Calculated properties

Q: What does HSE06 on r2SCAN geometries give for an O atom (bonded to 1 In and 3 Zn at 1.90 to 2.19 Å) in amorphous mixed oxide of indium, gallium and zinc in the atomic proportions 2:1:3 (quenched structure 7, no defects) (remark: such values missed their lab check; a learned potential made the glass)?
A: The ¹⁷O quadrupolar coupling constant C_Q is -2.55 MHz.

Q: What does LAK on r2SCAN geometries give for a Ga atom (neighbours O at 1.85, 1.88 and 1.88 Å; H at 1.66 Å; nearest metal Ga at 2.97 Å; 1.66 Å from the defect) at an O vacancy holding two H (charge 0; as two H on metals; the missing O was bonded to 3 Ga; nearest metals Ga at 1.8 Å, Ga at 1.9 Å, Ga at 2.0 Å, Ga at 2.8 Å and Ga at 3.2 Å) in am-Ga₂O₃ (remark: such values missed their lab check; a learned potential made the glass)?
A: The ⁷¹Ga quadrupolar coupling constant C_Q is -13.8 MHz and the EFG asymmetry parameter η is 0.61.

Task: estimate the DD-PBE0 on HSE06 geometries result for Be on Si's site in 3C-SiC [F-43m] (3C polytype, charge 0, spin 1, about C2v symmetry, nucleus: Si with 4 C at 1.87 to 1.90 Å, 1.87 Å from the atom with the most spin, mean of 4 alike).
Answer: atomic spin population (Voronoi partitioning) 0.005 electrons

Q: What does transition-state theory with Eckart tunneling on PBE0-D3(BJ)//ωB97X-D3(BJ) give for the gas-phase formation of IrH₄F₂ and AlH₂F from IrH₃F₃ and AlH₃ via ligand exchange (remark: not checked against measurements; in ωB97M-V at 300 °C it's limited by collisions, so only an upper bound; a species has a lower, rearranged form; overstated, as the saddle lies below the reactants; the pair may be trapped as a complex; strong spin-orbit coupling is left out; a species is a high-lying quartet, not what would really form)?
A: The log10(k∞/cm³ molecule⁻¹ s⁻¹) at 100 °C is -9.4, the log10(k∞/cm³ molecule⁻¹ s⁻¹) at 200 °C is -9.3, the log10(k∞/cm³ molecule⁻¹ s⁻¹) at 300 °C is -9.3 and the log10(k∞/cm³ molecule⁻¹ s⁻¹) at 400 °C is -9.2.